DFT results

Compound, Space group, Case, Theory, Remark, Result
the gas-phase dissociative ionization e⁻ + AsH2(tBu) → AsH(tBu) + H⁺ + 2 e⁻, -, -, B2GP-PLYP-D3(BJ)//ωB97X-D3(BJ), not checked against measurements, thermochemical threshold energy at 0 K 16.60 eV
c-Si, -, "defect pair of F in an interstitial position and a Zn substitutional, charge 0, spin 1/2, about Cs symmetry, nucleus: Si with 4 Si at 2.36 Å, 3.7 Å from the atom with the most spin, mean of 2 alike", HSE, the isotropic part lacks core polarization, principal ²⁹Si hyperfine value (smallest in size) -9.64 MHz; principal ²⁹Si hyperfine value (middle in size) -10.2 MHz; principal ²⁹Si hyperfine value (largest in size) -21.6 MHz
amorphous InGaZnO4 cooled from the melt at 3 K/ps, -, "Zn atom (bonded to 4 O; 1.87 Å from the defect) at an O vacancy (charge +2; the missing O was bonded to 2 Ga and 1 Zn; nearest metals Ga at 1.9 Å, Zn at 1.9 Å, Ga at 2.0 Å, Zn at 3.2 Å and Zn at 3.3 Å)", r²SCAN, such values missed their lab check; a learned potential made the glass, quadrupole coupling C_Q of ⁶⁷Zn 19.5 MHz; field-gradient asymmetry η 0.81
Pd2Si, P-62m, "suspended 0.45 nm diameter [0001]-oriented nanowire, 4 atoms per repeat, as Pd2Si2", PBEsol on rescaled r2SCAN geometries, not checked against measurements; partly reconstructed from the ideal cut, "excess energy over the bulk crystal (0 K, surplus atoms referred to diamond Si) 1.478 eV/atom; excess energy per nominal surface area (0 K, surplus atoms referred to diamond Si) 1.92 J/m²"
electron-impact polar dissociation of Ba(OH) gas to OH⁻ + Ba⁺, -, -, r2SCAN-D4//ωB97X-D3(BJ), not checked against measurements, thermochemical threshold energy at 0 K 8.10 eV
quartz (SiO2), P3221, "Fe in an interstitial position, net spin 3 μB at charge -1 and 2 μB at charge -2, in a metastable form at charge -1", HSE, such values missed their lab check, "relaxation energy (charge -1, from the geometry of charge -2) 1.34 eV; Huang Rhys factor (charge -1, from the geometry of charge -2) 49; effective phonon energy (charge -1, along the -1/-2 configuration coordinate) 22 meV; relaxation energy (charge -2, from the geometry of charge -1) 1.46 eV; Huang Rhys factor (charge -2, from the geometry of charge -1) 59; effective phonon energy (charge -2, along the -1/-2 configuration coordinate) 20 meV"
Nb(110) whose terrace holds 3.3 F atoms per nm², -, "etch step *NbF2 + *F → NbF3(g) (the Nb is an adatom, and takes F from the terrace), 1.23 nm² cell", transition-state theory on rev-vdW-DF2//r2SCAN+rVV10, not checked against measurements; the products lie above the transition state, log10 of the rate constant of crossing the barrier in s⁻¹ (25 °C) 1.7; log10 of the rate constant of crossing the barrier in s⁻¹ (250 °C) 6.6; log10 of the rate constant of crossing the barrier in s⁻¹ (600 °C) 9.2
the reaction Al(C2H5)3Cl* → Al(C2H5)3* + Cl* on Al/Sc-terminated Al3Sc(111), -, -, rev-vdW-DF2, this method puts whole depositions too far uphill, reaction energy (each species adsorbed separately) -0.47 eV
HfO2 in non-crystalline form, -, "reaction Hf-O + HF → Hf-F + H-O of one molecule with one Hf-O bond, at one 2.25 Å bond picked as typical, with the attacked Hf bonded to 7 O, and the leaving O to 4 Hf at angles of 94°, 102° and 125° to the bond, in the product", r2SCAN+rVV10, a learned potential made the glass; other bonds change too; the molecule splits at another bond first, Bader charge of the attacked Hf 2.64 e; Bader charge of the leaving O -1.37 e; Bader charge of the molecule's F -0.78 e; Bader charge of the transferred H 0.63 e
AlN, P63mc, "I2 stacking fault on (0001), with 10×10²⁰ free electrons per cm³", PBEsol on r2SCAN geometries, not checked against measurements, fault energy -44.3 mJ/m²
the reactant complex of the gas-phase abstraction MoH2Cp2 + NH2 → MoHCp2 + NH3, -, doublet, r2SCAN-D4//ωB97X-D3(BJ), not checked against measurements, enthalpy at 298 K relative to the separated reactants -13.1 kJ/mol
NH2/NH-terminated β-Si3N4(0001) with 6.0 NH2 nm⁻² and 6.0 NH nm⁻², -, "surface N atom (bonded to 2 H and Si, and to Mg of the adsorbate; level with the adsorbate-free surface's top heavy atom; one of 2 alike) beside the adsorbed product of the step N-H* + MgCp2 → N-Mg(C5H5)* + CpH, coverage 0.67 per nm²", r2SCAN ΔSCF on r2SCAN+rVV10 geometries, "its lab check passed, but had no case like this; the product may have lower forms", "core-level N 1s binding energy (from the vacuum level of the adsorbate-free surface, calibrated to one measured line) 402.45 eV; core-level N 1s binding-energy shift (relative to the substrate's own line) 2.03 eV; initial-state part of the N 1s shift (relative to the substrate's own line) 1.24 eV; final-state (screening) part of the N 1s shift (relative to the substrate's own line) 0.79 eV"
"slab model of the tetragonal Hf0.5Zr0.5O2 (100) surface (P42/nmc, free-standing, 8 cation layers)", -, "indexed on a 3.6 × 3.6 × 5.2 Å cell, Hf and Zr in alternate planes, at +3% biaxial strain, bare", r2SCAN+rVV10, not checked against measurements, "in-plane stress along the cell's 5.34 Å edge (of the equally strained bulk crystal, positive if tensile) 5.04 GPa; in-plane stress perpendicular to the cell's 5.34 Å edge (of the equally strained bulk crystal, positive if tensile) 4.50 GPa; in-plane shear stress magnitude along the cell's 5.34 Å edge (of the equally strained bulk crystal) 0.03 GPa"
S substituting for one Ti atom at a depth of 1.3 Å in Al-terminated γ-TiAl(110), -, indices of the four-atom cell, rev-vdW-DF2, -, height of S above the clean surface's top atoms -1.16 Å; displacement of S from the lattice site 0.16 Å; distance from S to the nearest Ti 2.52 Å; distance from S to the nearest Al 2.84 Å; Bader charge of S -1.35 e; largest displacement of a host atom 0.31 Å
reaction Ru(PhEt)(chd)* → Ru(cyclo[C(CHCH3)CHCHCHCHCH])(chd)* + H* on Ru(0001) precovered with 5.0 H per nm², -, "1.59 nm² cell, PhEt: ethylbenzene, chd: 1,3-cyclohexadiene", RPBE//rev-vdW-DF2, "the search may have missed a lower arrangement of the layer; the reactant is unbound in this method, so this means little", activation barrier from the adsorbed reactant 0.51 eV
non-crystalline TiO2 with 4.1 surface OH groups per square nanometer, -, "reaction O-H* + HfCl4 → O-HfCl3* + HCl at a full inhibitor layer of (dimethylamino)trimethylsilane (bound by SiMe3(NMe2) + H* → SiC3H9* + C2H7N; 3.4 per nm²), less one molecule per cell,, 1.46 nm² cell, gas at 10 Pa", transition-state theory on ωB97M-V//r2SCAN+rVV10, not checked against measurements; one patch of a glass that a learned potential made; with estimated vibrations, Arrhenius activation energy of the reaction from the adsorbed state (250 °C) 1.08 eV; log10 of the rate constant of the reaction from the adsorbed state in s⁻¹ (250 °C) 2.7; log10 of the reverse rate constant in s⁻¹ (250 °C) 9.5; log10 of the reaction probability per collision (250 °C) 0.0